Simulation summary

When Gd2B3C2 in Cmmm (+1.5% uniaxial deformation along [001], cell otherwise fixed) is calculated with DFT-HSE06, the calculated band-gap energy is 0.00 eV. We ran GLLB-SC on ordered Si0.5Sn0.5 in I-4 (biaxially strained by +1.6% in the (001) plane) and found that its calculated band-gap energy is 0.80 eV.